Computed values

Calculations on Ru5Ir intermetallic (Amm2) with PET-OMat-S (machine-learned potential) yield a formation energy per atom of -0.03 eV/atom. With PET-OMat-S (machine-learned potential), we obtain for hexagonal diamond elemental silicon (P63/mmc) (under +1.5% shear between [0001] and [1-100]) a strain energy per atom of 0.776 meV atom⁻¹ and a shearing stress of 0.816 GPa. Calculations on CrMoO3 (R-3c) with SCAN yield a magnetic moment of 0.71 μB per atom. Calculations on strontium hafnium titanium oxide (Sr2HfTiO6) (Fm-3m) (under 10 GPa) with TASK yield an effective mass of electrons of 0.69 mₑ. Calculations on V5Ru4Pt intermetallic (P4/mmm) with r2SCAN meta-GGA yield a formation energy per atom of -0.32 eV/atom. With r2SCAN0+SOC, we obtain for La2Mo4O15 (P21/c) (-0.5% biaxial strain in the (001) plane) a theoretical minimum direct band gap of 5.710 eV. With DFT (PBEsol), we obtain for Cs3Na3P2 (P3m1) a formation energy per atom of -0.25 eV/atom. Calculations on MnRuRhGa intermetallic (R3m) with PBEsol+DMFT yield a largest screened d-shell local moment in the paramagnetic phase of 3.355 μ_B and a maximum short-time (τ = 0) d-shell moment of 3.572 μ_B. Calculations on hafnium zirconium sulfide (HfZrS4) (P-3m1) with GW (G0W0@PBEsol) yield a theoretical VBM–CBM gap of 1.66 eV. Calculations on sodium zinc arsenate (NaZnAsO4) (I-4) with HSE06 hybrid DFT yield a theoretical minimum direct band gap of 5.155 eV. Calculations on YPd2Sn2 intermetallic (I4/mmm) with DFT (PBEsol) yield a formation energy per atom of -0.69 eV/atom. With MS1, we obtain for CoCu3C6N6 (P-31m) (keeping the CoAg3C6N6 lattice) an effective mass of electrons of 2.57 mₑ.